YScIn2N4 (P2/m, no. 10), neutral vacancy on the In sublattice (V_{In}) (site 1 of 2), 32-atom cell by LDA (remark: doubtful: the moment doesn't fit the electron count, so bands are partly filled on this k-mesh) -> net spin magnetic moment per cell 1.586 μ_B, largest single-site spin moment (m_max) 0.159 μ_B
Zr3C2(11-20) slab (R-3m, no. 166), 6.6 Å film by r²SCAN -> density of states within about 0.2 eV of the Fermi energy 0.756 states/eV per atom
MgCdZnS3(10-10) slab (P63mc, no. 186), 10.3 Å film by HSE03 -> calculated minimum direct band gap 0.828 eV
Ba8Mg(100) slab (I4/mmm, no. 139), 14.2 Å film by BEEF-vdW (remark: doubtful: it includes the strain energy of another functional's geometry) -> surface energy σ 0.33 J m⁻²
Ta2Pd4Ag2Hg (Cm, no. 8) by PET-OMAD-S (machine-learned potential) -> S-wave velocity of the polycrystalline material 2.105 km s⁻¹, Debye temperature from elastic constants 280.2 K
Sc2Te3(010) slab (P21/m, no. 11), 6.1 Å film by HSE12s -> CBM depth below vacuum 4.13 eV
GeAsSe (C2/m, no. 12), atomically thin sheet, 1 layer by rVV10 -> CBM depth below vacuum 4.47 eV
Cd3Zn3Se5Te (Cm, no. 8), Al substituting for Cd (Al_{Cd}) (site 2 of 3), 1 in 9 by GGA-PBEsol (remark: doubtful) -> substitution energy 0.48 eV
Y3NbRu4(110) slab (P4/mmm, no. 123), 4.6 Å film by GGA-PBEsol -> electron work function 2.92 eV
V5Cr4Zn (P4/mmm, no. 123) by GGA-PBEsol -> compression modulus 215 GPa
VPt4S3Se7 (Cm, no. 8), atomically thin sheet, 1 layer by rVV10 -> heat of formation -0.29 eV/atom
GeSi11C2 (R3m, no. 160), P substituting for C (P_{C}) (site 1 of 2), 1 in 6 by GFN1-xTB (tight binding) -> density of states within about 0.4 eV of the Fermi energy 0.174 states/eV per atom
Li4NpO5 (I4/m, no. 87) by HSE -> calculated gap between the highest occupied and lowest unoccupied levels 3.925 eV, largest single-site spin moment (m_max) 1.228 μ_B
Sn4GeS5Se5, neutral vacancy on the S sublattice (V_{S}) (site 1 of 5) in a sheet, 30-atom cell by LDA (remark: doubtful) -> electron work function 5.59 eV
Rh4NiSi2 (R-3m, no. 166), As substituting for Si (As_{Si}), 1 in 8 by HSEsol -> density of states within about 0.4 eV of the Fermi energy 0.495 states/eV per atom
Sr2CuSi (R3m, no. 160), neutral vacancy on the Si sublattice (V_{Si}), 28-atom cell, from the pure elements by optB88-vdW (remark: doubtful: it includes the strain energy of another functional's geometry) -> defect formation energy 2.16 eV
Rb2KAg3Sb2 (R-3m, no. 166) by r²SCAN -> calculated largest gap near EF 1.579 eV, calculated gap between the highest occupied and lowest unoccupied levels 1.579 eV
Rb4SbAsSn2H2 (Pm, no. 6) by GGA-PBEsol -> conduction-band effective mass 0.17 m₀
Ga5As3Se3 (Pmm2, no. 25), Te substituting for As (Te_{As}) (site 1 of 2), 1 in 12 by GGA-PBEsol (remark: doubtful) -> substitution energy 1.02 eV
CsRbCd2P2(11-20) slab (P-3m1, no. 164), 11.0 Å film by LDA -> valence band maximum below the vacuum level 3.67 eV
FePdSb4 (P21/c), (001) surface, 9.6 Å film by HSE -> electron work function 4.44 eV
YCo4Sn2Ge4(001) slab (I-42m, no. 121), 8.3 Å film by OFR2 -> electron work function 4.77 eV
MnNiSe2O8 (P-3m1, no. 164), neutral Mn antisite on the Se site (Mn_{Se}), 36-atom cell by r²SCAN (remark: not the ground state) -> net spin magnetic moment per cell 22 μ_B, largest single-site spin moment (m_max) 4.422 μ_B
Sc4IrPd3 (P4/mmm), Li substituting for Pd (14-fold site), 1 in 12 by r²SCAN -> density of states within about 0.4 eV of the Fermi energy 0.616 states/eV per atom